Calculations on Al1 Ir1 Li2 O4 (P2/m) (-1% (100) biaxial strain) with vdW-DF-cx yield a total energy per atom referenced to zero strain of 2.211 meV per atom and a mean biaxial stress (tension positive) of -4.023 GPa.

Calculations on Ca1 Pb1 Sn2 Te4 (P2/m) with PBEsol (remark: doubtful) yield a direction-averaged hole mass m_h (harmonic mean) of 0.071 m0.